gaseous Al(Me-amd) (name: (N,N'-dimethylacetamidinato)aluminium) was studied in B2GP-PLYP-D3(BJ)//ωB97X-D3(BJ) (remark: not checked against measurements; the ion is at best metastable), where its first VDE of the corresponding monoanion equals 0.32 eV. gaseous RhCp(CO)(PMe3) (name: carbonyl(cyclopentadienyl)(trimethylphosphine)rhodium) was studied in r²SCAN-D4//ωB97X-D3(BJ) (remark: not checked against measurements; the ion is at best metastable), where its first VDE of the corresponding monoanion equals 0.76 eV. gaseous BCl2(PH3) (name: dichloro(phosphine)boron) was studied in B2GP-PLYP-D3(BJ)//ωB97X-D3(BJ) (remark: not checked against measurements; an electronic state is unsure), where its first VDE of the corresponding monoanion equals 3.23 eV. gaseous FeBr(CO)3 (name: bromotricarbonyliron) was studied in ωB97M-V//ωB97X-D3(BJ) (remark: not checked against measurements), where its first VDE of the corresponding monoanion equals 3.03 eV. Within r²SCAN-D4//ωB97X-D3(BJ), gaseous Ru(acac) (name: (acetylacetonato)ruthenium) (remark: not checked against measurements; not a one-electron transition, so may not be a spectrum's first strong band) is found to have a first VDE of the corresponding monoanion of 1.17 eV. Within r²SCAN-D4//ωB97X-D3(BJ), gaseous C6F6 (name: hexafluorobenzene) (remark: not checked against measurements) is found to have a first VDE of the corresponding monoanion of 1.61 eV. Within PBE0-D3(BJ)//ωB97X-D3(BJ), gaseous FeCl (name: iron monochloride) (remark: not checked against measurements) is found to have a first VDE of the corresponding monoanion of 1.57 eV. Within CCSD(T)//ωB97X-D3(BJ), gaseous In(O)Me (name: methyloxoindium) (remark: not checked against measurements; spin-contaminated) is found to have a first VDE of the corresponding monoanion of 1.73 eV. gaseous WF6(SMe2) (name: (dimethyl sulfide)hexafluorotungsten) was studied in PBE0-D3(BJ)//ωB97X-D3(BJ) (remark: not checked against measurements; lacks the spin-orbit correction), where its anion VDE (anion is a weakly bound complex of fragments) equals 3.66 eV. gaseous tBuI (name: tert-butyl iodide) was studied in ωB97M-V//ωB97X-D3(BJ) (remark: not checked against measurements; spin-contaminated), where its anion VDE (anion is a weakly bound complex of fragments) equals 3.12 eV. gaseous Ge(OH)(dmamp) (name: (1-dimethylamino-2-methyl-2-propoxo)(hydroxo)germanium) was studied in r²SCAN-D4//ωB97X-D3(BJ) (remark: not checked against measurements; the ion is at best metastable), where its vertical detachment energy of the rearranged negative ion equals 0.68 eV. gaseous HfCl(OEt) (name: chloro(ethoxo)hafnium) was studied in B2GP-PLYP-D3(BJ)//ωB97X-D3(BJ) (remark: not checked against measurements), where its first VDE of the corresponding monoanion equals 0.83 eV. Within B2GP-PLYP-D3(BJ)//ωB97X-D3(BJ), gaseous CHI (name: iodomethylene) (remark: not checked against measurements) is found to have a first VDE of the corresponding monoanion of 1.87 eV. Within PBE0-D3(BJ)//ωB97X-D3(BJ), gaseous CF2=C=CF2 (name: tetrafluoroallene) (remark: not checked against measurements) is found to have a first VDE of the corresponding monoanion of 1.96 eV. gaseous OsCp (name: (cyclopentadienyl)osmium) was studied in r²SCAN-D4//ωB97X-D3(BJ) (remark: not checked against measurements; a ground state's spin is unsure), where its first VDE of the corresponding monoanion equals 0.85 eV. gaseous MoHF (name: fluorohydridomolybdenum) was studied in r²SCAN-D4//ωB97X-D3(BJ) (remark: not checked against measurements; an electronic state is unsure), where its first VDE of the corresponding monoanion equals 2.31 eV.